compound	space group	case	theory	remark	result
TlGaPAs	No. 25	+1% uniaxial strain parallel to [001]	DFT-PBEsol	without LO-TO splitting	top zone-centre optical mode 310 cm⁻¹
ZrMoN2 (zirconium molybdenum nitride)	No. 187	(0001) biaxial strain, ε = -0.75%	DFT-PBEsol	-	εzz (z normal to the (0001) plane) 0.425 %
Ca2WMoO8 (calcium tungsten molybdenum oxide)	No. 5	-	PBE0@PBE	-	calculated band gap 5.80 eV
HfTiSi2C4	No. 156	-	PET-OMAD-S (machine-learned potential)	-	mean atomic volume 12.3 Å³ per atom
Hf2P (hafnium phosphide)	No. 189	-	DFT-PBEsol	-	mass density 12.33 g/cm^3; average nearest-neighbor distance 2.666 Å; cell parameter a 7.021 Å; lattice parameter c 3.672 Å; average first-shell bond length around the Hf site 2.865 Å
HfTaSi2 (hafnium tantalum silicide)	No. 123	-	DFT-PBEsol	-	C13 41.13 GPa; C33 367.9 GPa; C44 26.92 GPa; Voigt-Reuss-Hill Poisson ratio ν_VRH 0.323; longitudinal acoustic velocity (polycrystalline average) 4.809 km/s; vt (polycrystal) 2.460 km/s
CdCl2-type cobalt dichloride	-	-0.8% uniaxial strain parallel to [11-20]	vdW-DF-C09	without LO-TO splitting	top zone-centre optical mode 274 cm⁻¹
cubic CsPbBr3	Pm-3m	+2% uniaxial strain along [110], other dimensions held	CHGNet 0.3.0 (machine-learned potential)	-	wavenumber of the lowest-lying optical phonon at the Brillouin zone centre (negative if imaginary) -28.05 cm⁻¹